According to B3LYP-D4/C-PCM, the In(OH)2(H2O)-AsH2 cluster model of InAs at the first transition state of indium–arsenic bond scission by HF2⁻ in water (3 further explicit waters, etchant at 1 mol/L, a path on which the metal first binds the new group; at this point: In-F forms) has a length of the In–As bond to the leaving group of 2.580 angstrom, an imaginary frequency magnitude of 99 cm^-1, an internuclear distance of the nascent In–F bond of 2.687 angstrom and an angle between the forming bond and the leaving-group bond of 88 deg.
According to B3LYP-D4/C-PCM, the intermediate in the aqueous cleavage of the In-As bond of In(OH)2(H2O)-AsH2 (a cluster model of InAs) by acid hydrolysis with H3O⁺ (3 further explicit waters, etchant at 1 mol/L, hydrolysis; at this point: with the bond whole and no new group other than water on the metal) has a length of the In–As bond to the leaving group of 2.645 angstrom.
According to B3LYP-D4/C-PCM, the In(OH)2(H2O)-AsH2 cluster model of InAs at the second transition state of NH3-mediated In–As bond hydrolysis in water (3 further explicit waters, etchant at 1 mol/L, a path on which the metal first binds the new group; at this point: 3 H transfers) has a length of the In–As bond to the leaving group of 2.637 angstrom and an imaginary frequency magnitude of 1146 cm^-1.
According to B3LYP-D4/C-PCM, the first transition state in the aqueous oxidation of the In-As bond of In(OH)2(H2O)-AsH2 (a cluster model of InAs) by Cl2 (3 further explicit waters, etchant at 1 mol/L, multistep oxidation; at this point: In-Cl forms, As-Cl forms and Cl-Cl breaks) has a length of the In–As bond to the leaving group of 2.612 angstrom, an imaginary frequency magnitude of 69 cm^-1, an internuclear distance of the nascent In–Cl bond of 4.809 angstrom and an angle between the forming bond and the leaving-group bond of 87 deg.
At the B3LYP-D4/C-PCM level, the first intermediate in the aqueous cleavage of the In-As bond of In(OH)2(H2O)-AsH2 (a cluster model of InAs) by HCl (3 further explicit waters, etchant at 1 mol/L, its parts already together, a path on which the metal first binds the new group; at this point: with the bond whole and a new group other than water on the metal) shows a length of the In–As bond to the leaving group of 2.588 angstrom, an In–Cl bond distance (new bond) of 2.459 angstrom and a ∠(new ligand–central atom–leaving group) of 122 deg.